Calculated properties

1. Ni₂Se in Cmcm, No. 63, -2% uniaxial deformation along [001]: r²SCAN+rVV10 density of electronic states g(E) within roughly 0.2 eV on either side of the Fermi level 1.023 states/eV per atom, ΔE vs. the undeformed cell 1.868 meV atom⁻¹, stress along the uniaxial loading direction (positive for tension) -1.993 GPa
2. PtPd₂V₃ in P4/mmm, No. 123: MS-PBEl density of electronic states g(E) within roughly 0.2 eV on either side of the Fermi level 0.749 states/eV per atom
3. Mn₂WB₄ in Immm, No. 71: LDA density of electronic states g(E) within roughly 0.2 eV on either side of the Fermi level 0.404 states/eV per atom, electron spin polarization in an energy window around EF -27.58 %, maximum atom-resolved spin moment 1.630 μB
4. Ni₂Pd₃PtFe₂ in Pmmm, No. 47: vdW-DF-C09 density of electronic states g(E) within roughly 0.2 eV on either side of the Fermi level 0.809 states/eV per atom, electron spin polarization in an energy window around EF -61.69 %, maximum atom-resolved spin moment 3.093 μB
5. Pd₃Sc₂Y in P4/mmm, No. 123, under biaxial strain of +1.6% in the (001) plane, other dimensions fixed: LAK density of electronic states g(E) within roughly 0.2 eV on either side of the Fermi level 0.600 states/eV per atom
6. GdCuAl4Ge2 in R-3m: HSE06 density of electronic states g(E) within roughly 0.2 eV on either side of the Fermi level 0.143 states/eV per atom, electron spin polarization in an energy window around EF 6.64 %, maximum atom-resolved spin moment 7.117 μB
7. V5Al2C3 in R-3m, +1.5% shear strain between [1-100] and [11-20]: HISS density of electronic states g(E) within roughly 0.2 eV on either side of the Fermi level 0.366 states/eV per atom
8. Ni₃Te₄ in C2/m, No. 12: PBEsol density of electronic states g(E) within roughly 0.2 eV on either side of the Fermi level 0.560 states/eV per atom
9. Co₂B₃ in P6₃/mmc, No. 194, in the unit cell of Ru₂B₃: HISS density of electronic states g(E) within roughly 0.2 eV on either side of the Fermi level 0.452 states/eV per atom
10. Bi₃Se₄ in R-3m, No. 166, biaxially strained by -1% in the (0001) plane: rev-vdW-DF2 density of electronic states g(E) within roughly 0.2 eV on either side of the Fermi level 0.439 states/eV per atom, ΔE vs. the undeformed cell 1.247 meV atom⁻¹, avg. in-plane stress (+ = tension) -0.609 GPa
11. epsilon-plutonium in Im-3m, No. 229: PBEsol (remark: not the ground state) density of electronic states g(E) within roughly 0.2 eV on either side of the Fermi level 5.489 states/eV per atom, mean carrier speed at the Fermi energy 1.543 10⁵ m/s, electron spin polarization in an energy window around EF 81.92 %, shear modulus (VRH average) 9.11 GPa, aggregate Young's modulus Y (VRH) 25.70 GPa, maximum atom-resolved spin moment 5.217 μB; vs measured: Pu (α, P21/m): shear modulus = 43.4 GPa; Pu (α-Pu, P21/m): Young's modulus = 92.7 GPa
12. MnTiSb in P4/nmm, No. 129, [001], [100] shear strain component = +1.12%: PBEsol density of electronic states g(E) within roughly 0.2 eV on either side of the Fermi level 0.581 states/eV per atom, ΔE vs. the undeformed cell 0.158 meV atom⁻¹, shearing stress (τ) 0.263 GPa
13. MgIr2Sn2 in Pmmn: r2SCAN density of electronic states g(E) within roughly 0.2 eV on either side of the Fermi level 0.383 states/eV per atom, shear modulus (VRH average) 59.11 GPa, aggregate Young's modulus Y (VRH) 155.6 GPa, energy per atom referenced to the P-3m1 structure -22.58 meV atom⁻¹, isotropic Poisson ratio (VRH) 0.316, longitudinal acoustic velocity (polycrystalline average) 4.387 km s⁻¹
14. Zn₄Pt₃ in R-3m, No. 166: WC density of electronic states g(E) within roughly 0.2 eV on either side of the Fermi level 0.362 states/eV per atom
15. Sn₄Fe in P4/mcc, No. 124, under biaxial strain of +1.5% in the (001) plane, other dimensions fixed: r2SCAN (remark: doubtful) density of electronic states g(E) within roughly 0.2 eV on either side of the Fermi level 0.453 states/eV per atom, ΔE vs. the undeformed cell 6.454 meV atom⁻¹, avg. in-plane stress (+ = tension) 2.919 GPa
16. CsTlCl₃ (cesium thallium trichloride) in Pm-3m, No. 221: MS2 density of electronic states g(E) within roughly 0.2 eV on either side of the Fermi level 0.197 states/eV per atom